First-principles data

We ran r2SCAN+rVV10 on a superlattice of alternating (001) layers of anatase TiO2 and SnO2 (alternating 2 and 2 cation planes, zero stress) (remark: not checked against measurements) and found that its energy relative to 0.5 anatase TiO2 + 0.5 rutile SnO2 is 235.3 meV per formula unit.